{"compound": "Si(100)-(2×1), with one H on each dimer atom, after adding 5.1 HCl per nm²", "system": "one impact of a neutral 25 eV Ar atom, incident along the normal, aimed at a point 0.1 Å from the highest Si atom, on a line that passes 1.65 Å from Cl 1.1 Å above the top and 0.10 Å from Si at the top, slab at 0 K, depths below the host's highest atom, negative above it", "method": "r2SCAN molecular dynamics", "remark": "one trajectory, not a mean", "depth of the projectile (at 45.7 fs) [Å]": -1.40, "depth of the projectile (at 69.9 fs) [Å]": -1.96, "depth of the projectile (at 92.1 fs) [Å]": -2.57}